* hexagonal GaN (P-6m2): r²SCAN+rVV10 density 5.297 g cm⁻³, average nearest-neighbour interatomic distance 1.850 Å, avg. distance from Ga to its 3 NNs 1.850 Å; vs experimental value: GaN (P63mc): density 6.1 g/cm³ (298 K)
* rhombohedral Lu2MoWN6 (R3): hybrid DFT (HSE06) density 9.767 g cm⁻³, average nearest-neighbour interatomic distance 1.938 Å, a 5.470 Å, length of lattice vector c 14.05 Å, avg. distance from W to its 3 NNs 1.855 Å, avg. distance from Mo to its 3 NNs 1.836 Å
* tetragonal LaCoNiP2 (100) (I-4m2), 7.6 Å slab: DFT (r2SCAN) calculated band gap Eg 0.00 eV
* orthorhombic TaW5Mo (010) (Fmm2), 11.2 Å slab: r²SCAN+SOC E_vac − EF 4.84 eV
* Fe3Pt2Ni7 (P4/mmm), neutral Pt-on-Ni antisite (next to 4 Fe, 4 Ni and 4 Pt), 48-atom cell, from the pure elements: BEEF-vdW (remark: doubtful: it includes the strain energy of another functional's geometry) ΔEf 0.31 eV
* trigonal CeTi2O6 (P-31m): DFT-PBEsol calculated band gap Eg 1.70 eV; vs experimental value: CeTi2O6 (C2/m): band gap 2.7 eV
* monoclinic Tl2Te3 (C2/m), bromine substitutional on tellurium (4-fold site), 1 out of 18: MACE-MPA-0 (machine-learned potential) substitution energy E_sub -0.52 eV
* trigonal Ba3Hf2MnO9 (P-3m1), neutral oxygen vacancy defect (next to 1 Hf and 1 Mn), supercell of 30 atoms: r²SCAN+rVV10 calculated E_LUMO − E_HOMO 0.584 eV